First-principles data

When SrAcTcN4 (P21/m) is calculated with r²SCAN, the electron DOS effective mass is 1.9 mₑ, the N_c at 300 K is 6.5e+19 cm⁻³, the energy distance from the lowest conduction band to the next is 0.60 eV, the hole effective mass m_h* is 4.7 mₑ, the m_dh* is 9.9 mₑ and the effective valence band density of states (300 K) is 7.9e+20 cm⁻³.

We ran r²SCAN on the Mo-Ir-Zn compound MoIr2Zn (P4/mmm) and found that its elastic constant C11 is 508 GPa, its elastic constant C12 is 119 GPa, its elastic constant C13 is 203 GPa, its elastic constant C33 is 338 GPa, its elastic constant C44 is 164 GPa and its elastic constant C66 is 114 GPa.

When calcium titanium sulfide (Pnma) is calculated with r²SCAN, the elastic constant C44 is 34.7 GPa, the elastic constant C55 is 47.9 GPa and the elastic constant C66 is 54.3 GPa.

When La6P5Se (C2/m) is calculated with r2SCAN+rVV10, the reflectance at 450 nm is 29 %, the reflectance at 550 nm is 30 %, the reflectance at 633 nm is 32 % and the reflectance at 650 nm is 32 %.

When Rb2NaMoOF5 (Fmm2) is calculated with HSE06, the highest Mo on-site moment magnitude within atom-centered spheres is 0.92 μ_B.

When Ba5IrAu2 (C2/c) is calculated with r²SCAN, the first-neighbor distance r(Ba–Ir) is 3.03 Å and the first-neighbor distance r(Ba–Au) is 3.28 Å.

We ran r²SCAN on the strontium magnesium indium germanide SrMgInGe2 (I-4m2) and found that its average volume per atom is 24 Å^3/atom.

When the barium lanthanum tin oxide Ba4LaSn3O12 (Im-3m) is calculated with r²SCAN, the average volume per atom is 16 Å^3/atom.